Calculated properties

RhIn2 (space group Fm-3m, cubic) by WC+SOC -> density of states within about 0.2 eV of the Fermi energy 0.526 states/eV per atom, mean Fermi speed 8.204 10⁵ m/s
Cu2Zn3 (space group Fdd2, orthorhombic), (100) surface plane, 4.3 Å thick film by HSE (remark: doubtful) -> density of states within about 0.2 eV of the Fermi energy 0.256 states/eV per atom
TiRuP (space group P-62m, hexagonal) by r²SCAN -> density of states within about 0.2 eV of the Fermi energy 0.697 states/eV per atom
Sc2Pt2Ga3Al (space group Cm), (010) surface, 8.4 Å film by GGA-PBEsol -> density of states within about 0.2 eV of the Fermi energy 0.489 states/eV per atom
Ni2AgIn2, film, in (0001) orientation,, roughly 10 angstroms thick, using the ordered phase's crystallographic axes, outermost indium atoms replaced by bismuth by r²SCAN -> density of states within about 0.2 eV of the Fermi energy 0.503 states/eV per atom
SrCaAuAl (space group Amm2, orthorhombic) by WC -> density of states within about 0.2 eV of the Fermi energy 0.842 states/eV per atom, mean Fermi speed 4.141 10⁵ m/s
Nb8Sn (space group I4/mmm), (110) surface, 13.9 Å film by r²SCAN -> density of states within about 0.2 eV of the Fermi energy 1.158 states/eV per atom
HfTiSiGe (space group P21/m, monoclinic), (010) surface plane, 5.5 Å thick film by GGA-PBEsol -> density of states within about 0.2 eV of the Fermi energy 0.490 states/eV per atom